DFT results

Q: What does r2SCAN+rVV10 give for an m-HfO2 (011) slab in vacuum (P21/c, 10 cation layers) (bare) (remark: not checked against measurements; the k-mesh can miss a band edge)?
A: The mean electron affinity χ of the two faces, referenced to the bulk conduction band minimum is 1.81 eV.

Q: What does one-shot HSE06 on r2SCAN+rVV10 orbitals and geometries give for an unsupported 6-cation-layer (010) slab cleaved from ferroelectric o-ZrO2 (Pca21) (polar axis c, with 1 H2O taken up on each face per 27 Å² cell) (remark: not checked against measurements; sensitive to the arrangement of H; the k-mesh can miss a band edge)?
A: The mean electron affinity χ of the two faces, referenced to the bulk conduction band minimum is 2.05 eV.

Q: What does one-shot HSE06 on r2SCAN+rVV10 orbitals and geometries give for a free-standing (100) slab of tetragonal (P42/nmc) Hf0.5Zr0.5O2 with 8 cation layers (indexed on a 3.6 × 3.6 × 5.2 Å cell, Hf and Zr in alternate planes, with 5 H2O taken up on each face per 37 Å² cell) (remark: not checked against measurements; some molecules are loosely bound and turn easily; sensitive to the arrangement of H; the k-mesh can miss a band edge)?
A: The electron affinity from the bulk band edge for the surface with the higher vacuum level is 0.90 eV and the EA (bulk band edge, lower-vacuum-level surface) is 0.23 eV.